First-principles data

HSE12 predicts that a (100) film of ScPd5Ag2 (about 8 Å thick ({110} on the underlying tetragonal axes), with Cu for the outermost Ag) has a theoretical bandgap of 0.0 eV.
LDA gives a (100) surface slab of Ba2In3Bi2 (about 12 Å thick, orientation given in the ordered crystal's axes, with lead in place of the outermost bismuth) a theoretical bandgap of 0.0 eV.
HISS predicts that Pb3Sn2S4Se(110) surface [I4mm, No. 107] (11.7 Å slab) has a theoretical bandgap of 1.3 eV.
HISS gives Ga2AlB2P5(010) surface [Cm, No. 8] (7.1 Å slab) a theoretical bandgap of 2.0 eV.